[r2SCAN+rVV10 with PBEsol's Born charges and ε∞] anatase TiO2 with 4 V for Ti and 1 Ti vacancy in 16 formula units, lowest arrangement found, stress-free, space group C2, the ideal anatase cell's axes a ≤ b, single domain at 0 K and fixed strain (remark: this method missed its lab check; the cell is polar, so this may be a frozen ferroelectric's response): b-axis large-signal dielectric constant κ for a ±1 MV/cm field swing = 76.1, polarization change ΔP along b under a field of 1 MV/cm applied in the stiffer sense = 5.68 μC/cm2, stored energy density U under an electric field of 1 MV/cm in the less polarizable sense along b = 2.58 J/cm³, induced dipole moment per unit volume at 1 MV/cm along the dielectrically softer sense of b = 7.63 μC/cm2, energy stored per unit volume in a 1 MV/cm field along the softer of the ±b directions = 3.02 J/cm³
[r2SCAN+rVV10] initially bare Si0.5Ge0.5(100)-p(2×2) with buckled dimers after adsorption of 4.9 H per nm², removal of one surface atom as GeH4(g), 1.23 nm² cell (remark: not checked against measurements; an upper bound; one random arrangement of the alloy): energy of removal at the most favourable site found, using surface ligands where any are needed = 5.30 eV
[r2SCAN molecular dynamics] Si(110) with one Si-H bond per outermost atom, of which 2.4 per nm² are converted to Si-F, recoil ejection of SiF from the surface, kick along the outward normal to the group SiF as a whole, which has 3 Si-Si bonds to the surface and whose Si lies 1.31 Å below the highest atom, 1.25 nm² cell at 0 K, one trajectory after a recoil of 10.07 eV: magnetic moment enclosed by the atom-centred spheres of the SiF at a simulation time of 92.09 fs = 0.14 μB, magnetic moment enclosed by the atom-centred spheres of the SiF at a simulation time of 119.09 fs = 0.28 μB
[HSE06] baddeleyite-type HfO2, Y-W pair (Y_{Hf}–W_{Hf}), charge 0, spin 1/2, about C1 symmetry, nucleus: O with 1 W at 1.93 Å and 2 Hf at 2.16 to 2.17 Å, 1.93 Å from the atom with the most spin (remark: the sign means little, as η is near 1): eQV_zz/h at the ¹⁷O nucleus = -2.61 MHz, quadrupole asymmetry parameter = 0.91
[PBEsol] α-cristobalite SiO2(101) with a single-silanol density of 4.9 nm⁻², band of the symmetric Al-O stretch of OH bonded to Al (mixed with the Al-O stretch of O bonded to Al and Si; bend of OH bonded to Al; one mode per cell) at the reacting site before the step Al-O-H* + Hf(NMe2)4 → Al-O-Hf(NMe2)3* + HNMe2 (earlier: AlMe3 monomer binds at O-H and loses Me as CH4, then H2O replaces the grafted group's Me with OH, releasing CH4 (twice)), 1.6 nm² cell (remark: not checked against measurements; less sure, as it couples to atoms that were held; rough, from few k-points): IR band intensity per simulation cell (sum over both field directions parallel to the surface) = 35 km/mol
[transition-state theory on r2SCAN+rVV10 with PBEsol's prefactor] single hydrogen atom on the (110) face of iridium (remark: this method missed its lab check on barriers; the program warned about an electronic state; the slab's magnetism may be an artefact): Γ_hop per path in the second easiest direction at 25 °C = 1.3e+07 s⁻¹, Γ_hop per path in the second easiest direction at 100 °C = 2.1e+08 s⁻¹, Γ_hop per path in the second easiest direction at 250 °C = 5.7e+09 s⁻¹, Γ_hop per path in the second easiest direction at 400 °C = 3.7e+10 s⁻¹
[CCSD(T)//ωB97X-D3(BJ)] gas-phase dissociation Ge(allyl)Cl3 → Ge(allyl)Cl2 + Cl (remark: not checked against measurements): energy required to break the bond at T = 0 K = 4.00 eV
[ωB97M-V/SMD//B3LYP-D4 with no outer waters] [Co(C6H4O7)(H2O)3]− in water, octahedral, singlet, ligand bound by 1 alcohol O and 2 carboxyl O; ligand, in any protonation state: citrate: intrinsic atomic orbital partial charge on cobalt = 1.43 e, IAO-based charge of coordinated citrate = -2.85 e, average H2O ligand charge (IAO) = 0.14 e, IAO partial charge of the most positively charged hydrogen atom = 0.444 e
[PBEsol on HSE06 geometries] ZrSiO4 [I41/amd], vacancy of O next to a vacancy of Si, charge -1, spin 1/2, about C1 symmetry, nucleus: Si with 4 O at 1.62 to 1.63 Å, 5.49 Å from the atom with the most spin (remark: this charge is never the stable one): atomic spin population (Voronoi partitioning) = 0.001 electrons
[optB86b-vdW on r2SCAN geometries] TiSi [Pnma], Cu migration by the interstitial mechanism, axes b < c < a (remark: not checked against measurements): migration barrier Em (∥ [010]) = 2.06 eV, migration energy for three-dimensional diffusion = 2.42 eV, solution energy at the highest saddle point, relative to bulk Cu = 4.61 eV
[r2SCAN+rVV10] AlN(10-10) (clean surface), surface Al atom (bonded to 3 N, and to Ru of the adsorbate; 0.3 Å above the adsorbate-free surface's top heavy atom) beside intact adsorbed Ru(EtCp)2, coverage 0.59 per nm² (remark: partly dissociated, with a bond stretched by over 18%): smallest bonded Al–N distance = 1.93 Å, maximum bond distance r_max(Al–N) = 1.94 Å, Al(surface)-Ru(adsorbate) bond distance = 2.63 Å
[PBEsol on r2SCAN+rVV10 geometries] freestanding (100)-oriented ZrO2 thin film 6 cation layers thick, cut from the ferroelectric orthorhombic Pca2_1 phase, polar axis c, 1×2 cell, bare, doped with 1 Zn for Zr and 1 O vacancy per 51 Å² cell, dopants in the outermost cation layer (remark: not checked against measurements): Zn solution energy with wurtzite ZnO as source and monoclinic ZrO2 as sink = -0.065 eV per Zn, change in vacuum-level offset upon doping (face nearer the dopants minus far face) = 0.05 eV
[r2SCAN] Ru [P6_3/mmc], pair of substitutional molybdenum (replacing ruthenium) and interstitial hydrogen atoms, 96-site supercell, 1.99 Å apart, sharing 4 host neighbours, H beside 5 Ru: change in relaxation volume upon pair formation = -0.1 Å^3, maximum host-atom displacement = 0.05 Å, Mo Bader charge = 0.84 e, shortest Mo-Ru interatomic distance = 2.61 Å, off-center displacement of Mo = 0.05 Å, H Bader charge = -0.24 e
[RPBE] isolated Cr adatom at the A-type step (square microfacet) of Ag(111) (remark: the same calculation in r2SCAN+rVV10 missed its lab check on barriers): hopping activation energy on the upper side of the step, on the terrace = 0.043 eV, diffusion barrier for hopping along the lower step edge = 0.252 eV, energy barrier for an adatom at the upper step edge to hop down to the lower terrace = 0.391 eV, Ehrlich–Schwoebel barrier for hopping (step-descent saddle energy minus terrace saddle energy) = 0.362 eV, step-descent barrier by exchange, from the upper step edge = 0.209 eV, Ehrlich–Schwoebel barrier for exchange (step-descent saddle energy minus terrace saddle energy) = 0.181 eV
[HSE06 on r2SCAN+rVV10 geometries] polar orthorhombic (Pca21) Hf0.5Zr0.5O2 with Be on 3.12% of the cation sites and compensating vacancies on 1.56% of the O sites, (001) film at -2% biaxial strain, one quasi-random Zr16Hf15BeO63 cell, uniform polarization reversal with the polar and spacer layers swapping roles: calculated band gap (at the transition state) = 5.66 eV
[r2SCAN] amorphous In-Ga oxide (In:Ga = 1:1), 13 O atoms (those within 4 Å of the defect) at an O vacancy (charge 0; the missing O was bonded to 2 In and 2 Ga; nearest metals Ga at 1.3 Å, In at 1.9 Å, In at 2.2 Å, Ga at 2.6 Å and Ga at 3.6 Å) (remark: not checked against measurements; a learned potential made the glass): average initial-state O 1s core-level binding energy shift relative to the same atoms in the defect-free structure = -0.01 eV
[r2SCAN] non-crystalline Ga2O3, O atom (bonded to 3 Ga; to 2 Ga without the defect; 3.76 Å from the defect) at an O vacancy (charge +2; the missing O was bonded to 3 Ga; nearest metals Ga at 1.9 Å, Ga at 2.4 Å, Ga at 2.7 Å, Ga at 3.0 Å and Ga at 3.2 Å) (remark: not checked against measurements; a learned potential made the glass; without the cell's charged background, about 0.2 eV higher per unit of positive charge; with the core hole its sign may differ): initial-state O 1s core-level binding energy shift relative to the O average in the defect-free film = 0.68 eV, initial-state O 1s core-level binding energy shift relative to the same atom in the defect-free structure = 0.42 eV
[r2SCAN+rVV10//rev-vdW-DF2] surface reaction Al(CH3CH(CH2)CH3)2(ads) + RuF5(ads) → Al(CH3CH(CH2)CH3)2F(ads) + RuF4(ads) on Al/Ru-terminated RuAl(110) (remark: this method puts whole depositions too far uphill; the energy of spin polarization is rev-vdW-DF2's; the slab's lower magnetic state isn't used): reaction energy relative to isolated adsorbed species, without coadsorbate interactions = -1.53 eV
[r2SCAN on HSE06 geometries] InGaZnO4 [P2/m], Li-Al pair (Li_{Zn}–Al_{Zn}), Ga and Zn ordered in rows, charge +1, spin 1/2, about C1 symmetry, nucleus: Ga with 4 O at 1.84 to 1.89 Å, 2.63 Å from the atom with the most spin: nuclear quadrupole coupling constant (NQCC) of gallium-69 = -8.26 MHz, atomic spin population (Voronoi partitioning) = -0.005 electrons
[harmonic transition-state theory on RPBE//rev-vdW-DF2] SiH3CH3(ads) → SiH2CH3(ads) + H(ads) over Cp-precovered (1.9 per nm²) Ni/Si-terminated NiSi(111), 1.54 nm² cell (remark: an adsorbed state may be short-lived): log10 kf(200 °C) in s⁻¹ = 8.1, log10 kf(300 °C) in s⁻¹ = 8.5, log10 kf(400 °C) in s⁻¹ = 8.8
[HSE06] rutile SnO2, Sn-site Co, neutral, 1 unpaired electron: Co–O interatomic distance (2 closest O neighbours) = 1.91 Å, harmonic cobalt–oxygen stretch constant for the 2 closest oxygen atoms = 2.5 eV/Å², 3rd to 6th shortest Co–O interatomic distance = 1.93 Å, radial force constant per pair for the 3rd to 6th shortest Co–O distances = 4.1 eV/Å²
[r2SCAN on HSE06 geometries] anatase (TiO2), Ti-site vanadium, charge +2, spin 1/2, about C1 symmetry, nucleus: O with 3 Ti at 1.91 to 2.00 Å, 2.72 Å from the atom with the most spin, mean of 2 alike (remark: a lower, rearranged state exists; the sign means little, as η is near 1): eQV_zz/h at the ¹⁷O nucleus = -0.97 MHz
[r2SCAN] ZnTe (F-43m) with Cu on 3.12% of the Zn sites (5.6×10²⁰ cm⁻³), periodic array of neutral dopants, at the undoped r2SCAN+rVV10 lattice, no spin-orbit coupling (remark: the same calculation in HSE06 missed its lab check): energy upshift ΔE of the fundamental absorption edge = 0.162 eV, hole optical effective mass = 0.566 mₑ, unscreened Drude plasma energy = 1.16 eV
[LAK on r2SCAN geometries] amorphous Ga-Zn oxide (Ga:Zn = 1:2), O atom (bonded to 1 Ga and 2 Zn; 2.82 Å from the defect) at an O vacancy holding one H (charge -1; as H on metal; the missing O was bonded to 3 Ga; nearest metals Ga at 1.5 Å, Ga at 1.9 Å, Ga at 2.0 Å, Zn at 2.5 Å and Zn at 3.4 Å) (remark: such values missed their lab check; a learned potential made the glass; it may ionize in a larger cell; metals trap two of the electrons, and in HSE06 such forms are almost never as stable as charge +1): electric quadrupole coupling constant C_Q of the O-17 nucleus = 3.83 MHz